DFT results

Crystal; Symmetry; Functional; Density of states within about 0.4 eV of the Fermi energy [states/eV per atom]
Se10Sn2TaTi2; P3m1; HSE03; 0.231